| compound | symmetry | functional | remark | result |
|---|---|---|---|---|
| K₃Sm(PO₄)₂ | P2₁/m | DFT (r2SCAN) | - | E_f -2.8 eV per atom |
| LaInS₃ | Pnma | DFT (r2SCAN) | - | highest polar LO phonon frequency 324 1/cm |
| mercury hydroxyfluoride | P2₁2₁2₁ | DFT (r2SCAN) | signs depend on the cell's orientation | piezoelectric strain tensor component d14 0.7 pC/N; piezoelectric strain tensor component d25 3.8 pC/N; piezoelectric strain tensor component d36 0.7 pC/N |
| Ba₂FeScO₅ | P2₁/m | r2SCAN+U | - | mean on-site force constant Φii of Ba 100 N/m; mean on-site force constant Φii of Fe 359 N/m; mean on-site force constant Φii of Sc 238 N/m; mean on-site force constant Φii of O 155 N/m |